Simulation summary

a bilayer of GaSe-type Ga2SeTe (Se-Ga-Ga-Te from the bottom) in AbbA BccB stacking (sites lettered from the bottom, anions in capitals) was studied in optB86b-vdW (remark: not checked against measurements; sensitive to the choice of valence shells), where its interlayer distance between facing atomic planes equals 3.279 Å. a bilayer of BiTeCl (Te-Bi-Cl from the bottom) in AbC AbC stacking (sites lettered from the bottom, anions in capitals) was studied in r2SCAN+rVV10, where its interlayer distance between facing atomic planes equals 3.040 Å, its interlayer shear mode of rigid layers equals 13.4 1/cm and its layer-breathing phonon frequency with the layers treated as rigid equals 22.2 1/cm. a bilayer of GaSe-type GaInS2 (S-Ga-In-S from the bottom) in AbbA CaaC stacking (sites lettered from the bottom, anions in capitals) was studied in r2SCAN+rVV10, where its interlayer distance between facing atomic planes equals 3.112 Å, its interlayer shear mode of rigid layers equals 14.8 1/cm and its layer-breathing phonon frequency with the layers treated as rigid equals 27.9 1/cm. bilayer In₂S₃ in the α-In₂Se₃ structure with oppositely polarized layers (tetrahedral sides inward, AcBbA BcCaB stacking) (at -4% biaxial strain, sites lettered from the bottom, anions in capitals) was studied in optB86b-vdW (remark: not checked against measurements; a layer's own planes slip at some shifts, so it may keep its form only by symmetry), where its interlayer distance between facing atomic planes equals 3.012 Å, its electrostatic potential step Δφ across the slab (vacuum above minus below) equals -4.7 mV, its interlayer shear mode of rigid layers equals 13.3 1/cm, its layer-breathing phonon frequency with the layers treated as rigid equals 25.2 1/cm and its average electrostatic potential at the top-layer atoms relative to the bottom-layer atoms equals -5.2 mV. Within optB86b-vdW, PtSSe/PtS₂ heterobilayer (top/bottom) in AbC/AcB stacking, upper layer S-Pt-Se bottom to top (sites lettered from the bottom, anions in capitals, strained to a common lattice) (remark: not checked against measurements; sensitive to the choice of valence shells) is found to have an interlayer distance between facing atomic planes of 2.749 Å. Within optB86b-vdW, a bilayer of α-In2Se3-type In2Te3 (fourfold side down) on α-In2Se3-type In2Te3 (fourfold side up) in AcBbA CbBaC stacking (sites lettered from the bottom, anions in capitals) (remark: not checked against measurements; sensitive to the choice of valence shells) is found to have an interlayer distance between facing atomic planes of 3.137 Å. Within rev-vdW-DF2, parallel (P) GaSe-type AlSe on SnS₂, stacked AbC AbbA from bottom to top (sites lettered from the bottom, anions in capitals, strained to a common lattice) (remark: not checked against measurements; sensitive to the choice of valence shells) is found to have an interlayer distance between facing atomic planes of 3.061 Å.